- β-Si3N4, silicon-site aluminum, charge 0, spin 1/2, about Cs symmetry, nucleus: Si with 4 N at 1.73 to 1.74 Å, 3.36 Å from the atom with the most spin, mean of 4 alike: HSE06 (remark: the isotropic part lacks core polarization) ²⁹Si HFC A_xx (principal value of smallest magnitude) 3.90 MHz, ²⁹Si principal hyperfine coupling constant (intermediate in magnitude) 5.27 MHz, ²⁹Si principal hyperfine coupling constant of largest magnitude 5.44 MHz
- Si, complex of aluminum on a lattice site and iron in an interstitial position, charge +1, spin 2, about Cs symmetry, nucleus: Si with 4 Si at 2.36 to 2.40 Å and 1 Fe at 2.90 Å, 2.9 Å from the atom with the most spin, mean of 2 alike: HSE06 (remark: the isotropic part lacks core polarization) ²⁹Si HFC A_xx (principal value of smallest magnitude) -4.96 MHz, ²⁹Si principal hyperfine coupling constant (intermediate in magnitude) -5.20 MHz, ²⁹Si principal hyperfine coupling constant of largest magnitude -6.80 MHz